HSE06 predicts that V5RhSi2 (space group P-4m2) (on the lattice of V5RhGa2) has a density of states within about 0.2 eV of the Fermi level of 0.527 states/eV per atom.
HSE06 predicts that monoclinic LuTaSe4 (space group P2/c, #13) (remark: without LO-TO splitting) has a highest zone-center phonon of 272 cm-1.
PBEsol+D3(BJ) gives BaZnAsF (space group P4/nmm) (remark: doubtful: it includes the strain energy of another functional's geometry) a formation energy of -1.9 eV/atom.
rSCAN predicts that MoPtAl2 (space group P4/mmm) has a volume of 15 Å³/atom.